Computed values

At the RPBE//r2SCAN+rVV10 level, the reaction O-SiH2(OH)* + H2O → O-SiH(OH)2* + H2 (co-reactant's ligand exchange; following O-H* + SiH2(NEt2)2 → O-SiH2(NEt2)* + HNEt2 and then O-SiH2(NEt2)* + H2O → O-SiH2(OH)* + HNEt2; the grafted Si is bonded to one O of the surface) on α-cristobalite SiO₂(101) at a hydroxyl coverage of 4.9 nm⁻² (one OH per silanol Si) (cell area 1.63 nm²) (remark: not checked against measurements) shows an adsorption energy before reaction (negative if bound) of -0.41 eV, a reaction energy (from the separated reactants to the separated products) of -0.86 eV, a reaction energy (from the separated reactants to the adsorbed products, before desorption) of -0.83 eV and a desorption energy of the gaseous product of -0.03 eV.
According to RPBE//r2SCAN+rVV10, the reaction Ga(CH3)3(g) → Ga(CH3)2* + CH3* (dissociative adsorption) at neighbouring atoms of two dimers in one row (bare Si and bare Si) on hydrogen-passivated (2×1) reconstruction of the silicon (001) surface, outside the reaction site (2.36 nm² supercell) (remark: not checked against measurements) has an adsorption energy before reaction (negative if bound) of 0.00 eV and a reaction energy (from the separated reactants to the product) of -2.26 eV.
According to HSE06-D3(BJ)//r2SCAN+rVV10 with a ωB97M-V cluster correction, the etch step (*Ge)2(*GeH)Ge(OH) + HCl(g) → (*Ge)2GeCl(OH) + *GeH2 (HCl breaking the Ge-Ge dimer bond) on Ge(100)-(2×1) fully covered by OH–Ge–Ge–H dimers, all oriented the same way within the row (reacting Ge with initial Ge–O 1.80 Å and Ge–Ge 2.44, 2.45, 2.51 Å, 2.51 Å bond cleaved, 1.28 nm² supercell) (remark: not checked against measurements; a proton is already shared or passed in the adsorbed state) has an adsorption energy before reaction (negative if bound) of -0.68 eV.